DFT results

Formula & Space group & Functional & Result \\
\hline
Sc3BSb & Pm-3m, #221 & DFT (r2SCAN) & root-mean-square Fermi speed ⟨v_F²⟩^(1/2) 3.62 10⁵ m/s \\
InNbO3 & R-3, #148 & HSE06, of the electrons alone, at long wavelengths & double refraction 0.095; n 2.137 \\